DFT results

Within r2SCAN, a neutral Y-on-Cu antisite in Y3ScCu4 (Im-3m) (32-atom cell, from the pure elements) is found to have a defect formation enthalpy ΔHf of 2.2 eV.
Within r2SCAN+D3(BJ), the (11-20) face of sodium gold selenide NaAuSe (P6_3/mmc, hexagonal) (film thickness 8.8 Å) is found to have a surface energy γ of 0.3 J/m².
A neutral missing titanium atom (VTi) (site 2 of 2) in ordered Hf0.25Ti0.75N (R-3m, rhombohedral) (32 atoms per supercell, pure elements as reference) was studied in PBE, where its defect formation enthalpy ΔHf equals 3.0 eV.
The (001) face of zirconium disilicide (Cmcm, orthorhombic) (film thickness 7.4 Å) was studied in PBE, where its electron work function equals 4.3 eV. In the lab, ZrSi2 (Cmcm) shows a work function of 3.9 eV.
Within PBE, the (110) face of intermetallic MnNiAl2 (P4/mmm, tetragonal) (film thickness 5.9 Å) is found to have a density of electronic states g(E) within roughly 0.2 eV on either side of the Fermi level of 0.794 states/eV per atom, a spin polarisation of the electronic states near the Fermi level of -18.11 % and a highest spin magnetic moment among all atomic sites of 3.091 μB.
A neutral missing gallium atom (VGa) (site 1 of 4) in ordered GaSe0.75S0.25 (P3m1, trigonal) (32-atom supercell) was studied in LDA, where its computed width of the largest electronic gap close to EF equals 0.762 eV and its computed energy of the lowest unoccupied state relative to the highest occupied state equals 0.000 eV.
The (110) face of intermetallic PbBi (P4/mmm, tetragonal) (film thickness 7.5 Å) was studied in PET-OMat-S (machine-learned potential), where its surface energy γ equals 0.3 J/m².
Within PBE+D3(BJ), Y2C2IBr (Cm, monoclinic) is found to have a ΔHf of -1.2 eV per atom.
Neutral antisite silicon on the chromium sublattice (SiCr) in FeSi-type chromium monosilicide (32-atom supercell, Si-rich conditions) was studied in SevenNet-0 (machine-learned potential), where its defect formation enthalpy ΔHf equals -0.2 eV.
A vanadium substitutional on molybdenum in WMoSSe3 (P3m1, trigonal) (site fraction 1/4) was studied in PET-OMat-S+D3(BJ) (machine-learned potential), where its substitution energy equals -0.2 eV.
Within PBE+D3(BJ), the (010) surface of In3AsSb2 (Imm2) (20.3 Å film) (remark: doubtful: it includes the strain energy of another functional's geometry) is found to have a surface energy γ of 0.6 J/m².
Within PBEsol, a (010) film of PtNiGe2 (about 11 Å thick (on the ordered crystal's own axes)) is found to have an electron work function of 4.6 eV.
Within PBE+D3(BJ), Te substituting for I in SbSeI (Pnma) (1 in 8) is found to have a cell spin magnetic moment of 1 μB and a highest spin magnetic moment among all atomic sites of 0.310 μB.
Within HSE06, a neutral missing tellurium atom (VTe) (next to 4 Zn) in CdZn5S3Te3 (P3m1, trigonal) (36-atom supercell) is found to have a computed width of the largest electronic gap close to EF of 0.615 eV and a computed energy of the lowest unoccupied state relative to the highest occupied state of 0.615 eV.
Within PBE+D3, intermetallic ZnAl2 (Immm, orthorhombic) is found to have a density of electronic states g(E) within roughly 0.2 eV on either side of the Fermi level of 0.373 states/eV per atom.
Within PBE, chalcopyrite cadmium tin diarsenide is found to have a volume of 29 Å³/atom.